Formula, Space group, Theory, Bulk elastic modulus [GPa]
ordered In₀.₅Ga₀.₅As₀.₆₂₅Sb₀.₃₇₅, Amm2, MACE-MPA-0 (machine-learned potential), 49
Pd₂Bi, P6̄2m, PBEsol, 128
Fe₃As, P6₃/mmc, MACE-MPA-0 (machine-learned potential), 118
ScAuAg, P4/mmm, SevenNet-0 (machine-learned potential), 101
Mg₂NiCoSb₂, Ibam, MACE-MPA-0 (machine-learned potential), 66
Zr₄C₃O, Cmmm, HSE06, 234
Hf₄Ti₈BiSb₃, Cm, PET-MAD-S 1.6 (machine-learned potential), 105
CoVO₄, C2/m, PBEsol, 195